DFT results

Formula	Symmetry	Case	Method	Result
Zn4Se3S	R3m	at 300 K	DFT (r2SCAN)	lattice thermal conductivity κ_L 15 W/(m K); lattice thermal conductivity without isotope scattering 16 W/(m K); phonon thermal conductivity κ_ph in grains of size 100 nm 6.3 W/(m K); lattice component of thermal diffusivity 8.6 mm²/s; ρc_v 1.77 MJ/(m³ K); C_v-weighted anharmonic phonon linewidth as % of frequency 1.4
Ca2MgP2	Cmc21	at 600 K	DFT (r2SCAN)	lattice thermal conductivity (κ_l) along [100] 2.5 W/(m K); κ_ph ∥ b 1.6 W/(m K); κ_L along c 2.0 W/(m K)
NdSBr	P2_1/c, No. 14	evaluated at temperature T = 300 K	r2SCAN+rVV10	lattice thermal conductivity (κ_l) along [100] 1.5 W/(m K); κ_ph ∥ b 2.4 W/(m K); κ_L along c 2.1 W/(m K)
potassium sodalite (K4Al3Si3O12Cl)	-	evaluated at temperature T = 600 K	DFT (r2SCAN)	lattice thermal conductivity κ_L 1.5 W/(m K); lattice thermal conductivity without isotope scattering 1.5 W/(m K); phonon thermal conductivity κ_ph in grains of size 100 nm 1.4 W/(m K); lattice component of thermal diffusivity 0.73 mm²/s; ρc_v 2.11 MJ/(m³ K); C_v-weighted anharmonic phonon linewidth as % of frequency 6.6